First-principles data

We ran DFT-PBEsol on F on P's site in zinc-blende GaP (space group F-43m) (charge +2, F relaxed off the site) and found that its F–Ga distance for the 2 nearest Ga atoms among the neighbors of F and of its initial site is 2.06 Å, its longitudinal force constant between F and each of the 2 nearest Ga atoms neighboring it or its starting site is 1.8 eV/Å², its interatomic distance between F and the 3rd through 4th nearest of the gallium atoms neighboring it or its unrelaxed position is 3.25 Å and its F–Ga bond-stretching force constant (3rd to 4th closest Ga atoms among the neighbours of F and of its original site) is -0.5 eV/Å².